According to r²SCAN, monoclinic Pt₂Pd₅Fe₄ in C2/m has an average atomic basin volume of iron from Bader analysis of 10.5 Å^3, an average atomic basin volume of palladium from Bader analysis of 15.7 Å^3 and an average atomic basin volume of platinum from Bader analysis of 18.0 Å^3.

At the r²SCAN level, monoclinic PdNiSc in C2/m shows an average atomic basin volume of scandium from Bader analysis of 10.1 Å^3, an average atomic basin volume of nickel from Bader analysis of 15.6 Å^3 and an average atomic basin volume of palladium from Bader analysis of 19.1 Å^3.

At the r2SCAN+rVV10 level, orthorhombic TiRb₂SeS₂ in Cmcm shows an average atomic basin volume of rubidium from Bader analysis of 28.1 Å^3, an average atomic basin volume of titanium from Bader analysis of 9.8 Å^3, an average atomic basin volume of selenium from Bader analysis of 44.7 Å^3 and an average atomic basin volume of sulfur from Bader analysis of 30.9 Å^3.

According to r²SCAN, MgAuO2 in Cmmm has an average atomic basin volume of magnesium from Bader analysis of 4.8 Å^3, an average atomic basin volume of gold from Bader analysis of 17.5 Å^3 and an average atomic basin volume of oxygen from Bader analysis of 12.8 Å^3.

According to r²SCAN, monoclinic CuYSe₂ in P2₁/c has an average atomic basin volume of yttrium from Bader analysis of 15.2 Å^3, an average atomic basin volume of copper from Bader analysis of 13.7 Å^3 and an average atomic basin volume of selenium from Bader analysis of 27.9 Å^3.

At the r²SCAN level, hexagonal Ba₃CoC₃N₃ in P6₃/m shows an average atomic basin volume of barium from Bader analysis of 27.8 Å^3, an average atomic basin volume of cobalt from Bader analysis of 20.1 Å^3, an average atomic basin volume of carbon from Bader analysis of 11.5 Å^3 and an average atomic basin volume of nitrogen from Bader analysis of 20.3 Å^3.

At the r2SCAN+rVV10 level, C24H34N4O6 in P-1 shows an average atomic basin volume of carbon from Bader analysis of 8.4 Å^3, an average atomic basin volume of hydrogen from Bader analysis of 5.6 Å^3, an average atomic basin volume of oxygen from Bader analysis of 17.4 Å^3 and an average atomic basin volume of nitrogen from Bader analysis of 13.8 Å^3.

At the r2SCAN+rVV10 level, RbAgUSe3 in Cmcm shows an average atomic basin volume of rubidium from Bader analysis of 27.7 Å^3, an average atomic basin volume of silver from Bader analysis of 20.7 Å^3, an average atomic basin volume of uranium from Bader analysis of 20.7 Å^3 and an average atomic basin volume of selenium from Bader analysis of 33.8 Å^3.